Computed values

Task: estimate the PBEsol result for ClKSSr (R3m).
Answer: lowest zone-centre optic mode frequency (negative when imaginary) 101.0 cm⁻¹, relative permittivity ε_r (electronic contribution, averaged over directions) 3.353, isotropic average of the lattice thermal conductivity tensor at 300 K 2.453 W/m-K, κ_L perpendicular to c at 300 K 3.018 W/m-K, lattice thermal conductivity in the c direction at 300 K 1.322 W/m-K and isotropic average of the lattice thermal conductivity tensor at 300 K in the absence of isotopic disorder 2.472 W/m-K

Q: What does PET-OMAD-S (machine-learned potential) give for Mo3TaTi2 (Cmmm) (-1% uniaxial deformation along [100])?
A: The lowest zone-centre optic mode frequency (negative when imaginary) is 112.5 cm⁻¹.

Q: What does PBEsol give for AuBaZn2 (R-3m)?
A: The lowest zone-centre optic mode frequency (negative when imaginary) is 33.12 cm⁻¹, the e-ph resistivity at 300 K (I ∥ ab) is 48.31 μΩ-cm, the phonon resistivity ρ_ph parallel to c at T = 300 K is 157.6 μΩ-cm, the λ_ep is 1.249 and the 300 K electron mean free path is 2.138 nm.

Task: estimate the PET-OMat-S (machine-learned potential) result for Mg2HgO3 (Cmcm).
Answer: lowest zone-centre optic mode frequency (negative when imaginary) -65.41 cm⁻¹

Task: estimate the LDA result for Al3Co2 (P-3m1).
Answer: lowest zone-centre optic mode frequency (negative when imaginary) 207.7 cm⁻¹

Task: estimate the LDA result for W2RuNi (P4/mmm).
Answer: lowest zone-centre optic mode frequency (negative when imaginary) 110.8 cm⁻¹

Task: estimate the SevenNet-l3i5 (machine-learned potential) result for BaMoO6Sb (P312).
Answer: lowest zone-centre optic mode frequency (negative when imaginary) -123.0 cm⁻¹

Q: What does PET-MAD-S 1.6 (machine-learned potential) give for BaMgHg2Al2 (P-3m1)?
A: The lowest zone-centre optic mode frequency (negative when imaginary) is 38.52 cm⁻¹.